First-principles data

| Formula | Symmetry | System | Theory | Result |
|---|---|---|---|---|
| TaMnSi$_2$ | P2$_1$ | - | DFT (r2SCAN) | crystal density 8.39 g cm⁻³; E$_{compound}$ − E$_{competing}$ phases 191 meV/atom; crystal binding energy relative to isolated atoms 5.41 eV/atom; Fermi-level density of states 0.33 per eV per atom |
| Sr2MgWO6 | I4/m | - | DFT (r2SCAN) | mean atomic volume 12.4 Å³/atom |
| Li$_2$Mn$_2$GeO$_5$ | Imm2 | - | hybrid DFT (HSE06) | theoretical band gap 1.59 eV |
| MnCo4Al3 | Im-3m | double counting: fixed, kelvin: 600 | r2SCAN+DMFT at 600 K with a fixed double counting | magnetic-ion character at the poorer band edge in DMFT, set to 0 if gapless or if a wide band determines the gap 0.00 % |
| Nb$_2$Fe | Cmcm | - | DFT (r2SCAN) | shear elastic modulus 45 GPa; Young's modulus of elasticity 123 GPa |
| Cu$_2$CrO$_5$ | C2/c | - | hybrid DFT (HSE06) | E$_f$ -1.00 eV/atom |
| Ba$_3$Ru$_2$P$_4$ | C2/c | - | DFT (r2SCAN) | mean atomic volume 26.0 Å³/atom |
| Nb$_2$WO$_8$ | Cm | - | DFT (r2SCAN) | theoretical band gap 2.18 eV |
| Al$_3$SbTe$_3$ | R3m | - | diffusion Monte Carlo on cohesion (with LDA's fixed nodes, against r2SCAN) | cohesive energy correction ΔE$_{coh}$ from diffusion quantum Monte Carlo 0.06 eV/atom |
| NiIn$_2$O$_5$ | C2/m | - | r2SCAN+U | magnetic moment 0.00 μ_B/atom |
| NbCr2P2 | P-3 | - | DFT (r2SCAN) | shear elastic modulus 47 GPa; Young's modulus of elasticity 110 GPa |
| Fe$_3$O$_3$(OH)$_3$·H$_2$O | P2$_1$ | - | r2SCAN+U+rVV10 | site magnetic moment (max.) 3.93 μ_B; μ_0M_s 0.00 T; magnetic energy difference ΔE = E$_{other}$ − E$_{FM}$ (lowest-energy other order) -174 meV per magnetic atom |